DFT results

vacant O site in amorphous Ga$_2$O$_3$, 180-atom sample no. 4, Fermi level at the conduction band minimum, against ½O2 / DD-PBE0 (remark: a learned potential made the glass; not checked against measurements; corrected for the glass's own relaxation; a lower path may be missing) / lowest formation energy plus long-range migration barrier (charge +2): 6.26 eV
Cl-covered Si(001)-2×1, strained by −3.0% in its plane, reaction SiCl2(g) + Cl* → SiCl3* (insertion in a surface bond) at a surface Si atom, 2.22 nm² cell / transition-state theory on HSE06-D3(BJ)//r²SCAN+rVV10 (remark: not checked against measurements) / log10 of the rate constant of crossing the barrier in s⁻¹ (from the adsorbed state, 800 °C): 9.3 / log10 of the rate constant of crossing the barrier in s⁻¹ (from the adsorbed state, 1000 °C): 9.7